First-principles data

At the LAK on r²SCAN geometries level, a Zn atom (with a share of the trapped electrons; neighbours O at 1.94, 2.04 and 2.19 Å; nearest metal Ga at 2.47 Å; 3.65 Å from the defect) at interstitial H (charge -1; as a hydroxyl; nearest metals Zn at 2.5 Å, Ga at 2.5 Å, Zn at 2.6 Å, Zn at 2.7 Å and Zn at 3.0 Å) in amorphous oxide of Ga and Zn in the atomic ratio 1:2 (remark: such values missed their lab check; a learned potential made the glass; metals trap two of the electrons, and in HSE06 such forms are almost never as stable as charge +1; includes a lasting rearrangement of the glass) shows a zinc-67 quadrupolar coupling C_Q of -25.4 MHz and an asymmetry ηQ of the quadrupole coupling tensor of 0.59.
At the rev-vdW-DF2 level, the bond scission of adsorbed AlCl2 that gives AlCl* and Cl* on rhodium (100) (remark: this method missed its lab check) shows an Ea from the adsorbed reactant of 0.01 eV.
At the PBEsol on HSE06 geometries level, Si on Hf's site next to interstitial O in HfO2 (Pca21) (charge -1, spin 1/2, about C1 symmetry, nucleus: O with 1 O at 1.98 Å and 3 Hf at 2.03 to 2.19 Å, 1.98 Å from the atom with the most spin) (remark: this charge is never the stable one; the electron may be partly the host's own) shows an isotropic hyperfine parameter a for ¹⁷O of -41.4 MHz, a uniaxial hyperfine constant b of the oxygen-17 nucleus (A∥ = a + 2b) of -67.6 MHz, a quadrupolar coupling constant χ of oxygen-17 of -5.66 MHz and a Voronoi spin population of the atom of 0.421 electrons.
According to rev-vdW-DF2, the CuAl2(001) surface reaction AlH(CH3)2* → Al(CH3)2* + H* (θ phase, Al-terminated slab, 6.8 at./nm² of preadsorbed I) (slab cell with a surface area of 1.46 nm²) (remark: the surface itself rearranges; the layer rearranges into a higher form than its reference, and a lower one may exist) has a r(Al···H) of the scissile bond in the transition structure of 2.47 Å, a magnitude of the TS imaginary frequency with the slab atoms held fixed of 100 cm^-1, a Bader charge on the adsorbate in the transition state (net) of -0.14 e and a zero-point energy contribution to the forward activation barrier of -0.06 eV.
At the r²SCAN+rVV10 level, W_Bi in BiSbTe3 (#10) (ordered alloy) shows a d_min(W–Te), q = +3 of 2.71 Å, an off-centre displacement of the W atom at charge +3 of 0.18 Å, a d_min(W–Te), q = 0 of 2.78 Å and an off-centre displacement of the W atom at charge 0 of 0.24 Å.
At the r²SCAN+rVV10 on rev-vdW-DF2 geometries level, an ordered monolayer of the phosphonic acid C10H6F17O3P (R-PO(OH)2 → RPO3H* + H*, R = 1H,1H,2H,2H-perfluorodecyl, H* on a surface anion) on pristine MgO(100) (packing density 2.84 molecules/nm², 1 per supercell) (remark: not checked against measurements) shows a SAM formation energy per molecule vs the unfunctionalized surface and gas-phase precursor (negative if exothermic) of -2.96 eV.
According to PBEsol on r²SCAN geometries, vanadium replacing Si in Ni2Si (#62) (remark: not checked against measurements) has a defect formation energy of dissolved V, chemical potentials fixed by bulk V and bulk Si of 1.69 eV.
According to ωB97X-D3(BJ), the gas-phase protolysis SiH(N(CH3)2)3 + HCOOH → SiH(N(CH3)2)2(OCHO) + HN(CH3)2 has a length of the first reactant's silicon–nitrogen bond undergoing reaction of 1.72 Å, a Mayer's bond order for the reacting silicon-nitrogen bond in the first-listed reactant of 1.14, a Si partial charge in the first reactant (Hirshfeld scheme) of 0.41 e, a H–O interatomic distance for the bond undergoing reaction in the second reactant of 0.97 Å and a Mayer bond order of the reacting H-O bond in the second reactant of 0.95.
According to HSE06 on r²SCAN geometries, an O atom (bonded to 4 Zn at 1.94 to 2.05 Å) in amorphous oxide of In and Zn in the atomic ratio 1:3 (melt-quench model no. 7, without defects) (remark: such values missed their lab check; a learned potential made the glass) has a ¹⁷O quadrupole coupling constant (C_Q) of 2.18 MHz.
At the r2SCAN level, GaAs (F-43m) at a substitutional Hg doping level of 6.9×10²⁰ cm⁻³ (Ga-site dopant fraction x = 3.12%) (neutral dopants arranged periodically, fixed undoped r2SCAN cell, without spin-orbit interaction) (remark: not checked against measurements) shows a ΔEV on doping (host-core aligned) of 0.148 eV, a fraction of spectral weight preserved at the valence band edge of 89 %, a percentage contribution of mercury to the valence band maximum (VBM) of 4.7 %, a CBM energy of the doped crystal relative to the pristine CBM, after alignment at the host cores of 0.042 eV, a Bloch spectral weight of the CB edge of 97 % and a Hg share of the CB edge of 0.5 %.
According to rev-vdW-DF2, AlClI2* → AlClI* + I* on the Al-terminated D0₂₃ ZrAl3(110) surface (remark: the saddle is mainly another motion than the bond's breaking) has a r(Al···I) of the scissile bond in the transition structure of 2.88 Å, a magnitude of the TS imaginary frequency with the slab atoms held fixed of 11 cm^-1, a Bader charge on the adsorbate in the transition state (net) of -1.21 e and a zero-point energy contribution to the forward activation barrier of 0.00 eV.
According to HSE06, Ru_Al in AlN (charge +2, spin 1/2, about Cs symmetry, nucleus: Al with 4 N at 1.86 to 1.96 Å, 3.18 Å from the atom with the most spin, mean of 2 alike) has an aluminum-27 nuclear quadrupole coupling eQV_zz/h of 8.42 MHz, an asymmetry of the EFG tensor of 0.31, a Voronoi spin population of the atom of 0.008 electrons, a PAW-sphere s spin population of the atom of 0.002 electrons, a local p-channel spin population (PAW-sphere projection) of 0.005 electrons and an atomic d spin population ρd (PAW sphere) of 0.001 electrons.
At the r²SCAN with a full core hole level, the mean spectrum of 8 random O atoms in amorphous 4:2:3 indium-gallium-zinc oxide (quenched structure 6, no defects, broadening of 1 eV, energy axis shifted so the ZnO peak matches experiment) (remark: not checked against measurements; a learned potential made the glass) shows a cross section at the 1st of 2 maxima in the O K-edge NEXAFS spectrum of 0.94 Mb and a cross section at the 2nd of 2 maxima in the O K-edge NEXAFS of 0.70 Mb.
At the r2SCAN level, IrSi (#62) (isostructural with MnP, axes chosen so that b < a < c, pulled parallel to [100], only the axial stress nonzero) shows a [010] lateral strain at a longitudinal tensile strain of 1% of -0.6 %, a [010] lateral strain at a longitudinal tensile strain of 2.5% of -1.4 %, a [010] lateral strain at a longitudinal tensile strain of 3.8% of -2.1 %, a [010] lateral strain at a longitudinal tensile strain of 4.4% of -2.4 %, a [010] lateral strain at a longitudinal tensile strain of 5% of -2.7 % and a [010] lateral strain at a longitudinal tensile strain of 5.6% of -3.1 %.
At the B3LYP-D4/C-PCM level, the intermediate in the aqueous cleavage of the Si-N bond of Si(CH3)(OH)2-NHSiH3 (a cluster model of SiCN) by HF with H3PO4 (3 further explicit waters, etchant at 1 mol/L, its parts already together, associative path; at this point: adduct) shows a Si–N distance to the leaving group of 2.004 Å, a length of the new Si-F bond of 1.752 Å and a ∠(new bond, bond to LG) of 170 deg.
At the ωB97M-V/SMD//B3LYP-D4 with no outer waters level, the aqueous conversion of [Ce(C3H2O4)2(OH)(H2O)2]²⁻ (distorted pentagonal bipyramidal, doublet, ligand bound by 4 carboxyl O) to [Ce(C3H2O4)2(OH)(H2O)3]²⁻ (dodecahedral, doublet, ligand bound by 4 carboxyl O) (balanced by liquid water; ligand, in any protonation state: malonate) (remark: not checked against measurements) shows a standard Gibbs energy change at 25 °C of 10.7 kJ/mol.
At the PBEsol on HSE06 geometries level, P_Ga in GaP (charge -1, spin 1/2, about C3v symmetry, nucleus: Ga with 4 P at 2.35 to 2.37 Å, 3.11 Å from the atom with the most spin, mean of 3 alike) shows a Voronoi spin population of the atom of 0.009 electrons.
According to PBEsol on rescaled r²SCAN geometries, the B-C pair (interstitial B and interstitial C) in Ru (#194) (96-site cell, pair separation 1.78 Å, 3 common host neighbours, B with 6 and C with 6 Ru neighbours) (remark: not checked against measurements; may not be converged with the cell's size) has an Eb (positive if bound) of -0.151 eV.
At the r²SCAN molecular dynamics level, the recoil ejection of O from the surface of clean TiN(100) after replacing N with 2 O at 8.4 nm⁻² (single trajectory, O bonded to 3 Ti atoms of the slab and 0.21 Å lower than the highest atom, given 11.51 eV of kinetic energy along the outward normal, 0.71 nm² supercell, T = 0 K) shows an O kinetic energy perpendicular to the surface at 48.95 fs of 1.43 eV and an O kinetic energy perpendicular to the surface at 63.02 fs of 1.10 eV.
According to HSE06-D3(BJ)//r²SCAN+rVV10, the reaction Ge-H* + Ti(OiPr)4 → Ge-Ti(OiPr)3* + iPrOH (ligand exchange on a hydrogen-ended surface) on germanium (100)-(2×1) surface, dimer dangling bonds each saturated by one H (in-plane supercell area 1.28 nm²) (remark: not checked against measurements; crowded by its periodic images; the saddle may be that of another motion) has an activation barrier from the adsorbed state of 0.78 eV, an ETS relative to separated reactants of -0.22 eV and a reverse barrier height with respect to the products in their adsorbed state of 0.40 eV.
At the RPBE//r²SCAN+rVV10 level, the reaction O-H* + Sn(OtBu)4 → O-Sn(OtBu)3* + tBuOH (first ligand exchange) on hydroxylated rutile SnO2(110) (4.7 terminal OH nm⁻², 4.7 bridging OH nm⁻²) (in-plane supercell area 1.29 nm²) (remark: not checked against measurements; crowded by its periodic images; sensitive to the slab's thickness) shows an adsorption energy before reaction (negative if bound) of 2.00 eV.
According to HISS, the Li_Ga-O_N associate in GaN (net magnetization 1 μB (q = 0), 0 μB (q = -1)) (remark: such values missed their lab check) has a relaxation energy in charge state 0, from the equilibrium geometry of charge state -1 of 0.85 eV, an electron–phonon coupling strength (Huang–Rhys factor) in charge state 0, from the geometry of charge state -1 of 20, an effective harmonic phonon energy of the q = 0 potential energy curve in the 0/-1 configuration coordinate diagram of 38 meV, a relaxation energy in charge state -1, from the equilibrium geometry of charge state 0 of 0.96 eV, an electron–phonon coupling strength (Huang–Rhys factor) in charge state -1, from the geometry of charge state 0 of 19 and an effective harmonic phonon energy of the q = -1 potential energy curve in the 0/-1 configuration coordinate diagram of 46 meV.
At the r2SCAN level, a Zn atom (bonded to 4 O at 1.97 to 1.98 Å) in amorphous oxide of Ga and Zn in the atomic ratio 1:1 (melt-quench model no. 5, without defects) (remark: such values missed their lab check; a learned potential made the glass) shows a zinc-67 quadrupolar coupling C_Q of 6.6 MHz and an asymmetry ηQ of the quadrupole coupling tensor of 0.55.
According to HSE06-D3//r²SCAN+rVV10, SiCl2 adsorbed on bare monoclinic ZrO2(-111) (coverage 0.75 per nm², intact) (remark: not checked against measurements) has an adsorption energy, defined as E(adsorbate/surface) − E(surface) − E(free adsorbate) of -3.27 eV.